Compound; Space group; Theory; Heat of formation [eV per atom]
MgOs2P2; I4/mmm; r2SCAN; -0.5
KNiCoTe2; #119; r2SCAN; -0.4